DFT results

At the RPBE//r2SCAN+rVV10 level, the etch step (*N)3SiF + Cl(g) → (*N)2SiClF + *N• (Cl• breaking the Si-N back bond, from the Si side) on amorphous Si3N4 surface with 4.3 F/nm² and 4.3 NH/nm² (at a site with one Si that starts bonded to F at 1.58, N at 1.73, N at 1.77 and N at 1.80 Å, whose 1.80 Å bond breaks, 1.16 nm² cell) (remark: not checked against measurements; its edge-sharing tetrahedra may be unusually reactive; one patch of a glass that a learned potential made; one site of one small amorphous model; the surface is metastable, as it has a lower form; without the halogen atom's spin-orbit coupling) shows a product energy minus the sum of the isolated reactant energies of -1.12 eV.